Computed values

DySnSbO6 (space group P312) by r2SCAN → bulk modulus 160 GPa
AgAsSe (space group Pnma) by r2SCAN → density 5.66 g/cm³, energy above competing phases 31 meV/atom, cohesive energy 2.84 eV/atom, states at Fermi level 0.07 per eV per atom
Sc6ZnTe2(10-10) (space group P-62m) by r2SCAN+rVV10 → surface energy 1.10 J/m²
PbGa2Te4 (space group Cccm) by r2SCAN+rVV10 → computed band gap 0.93 eV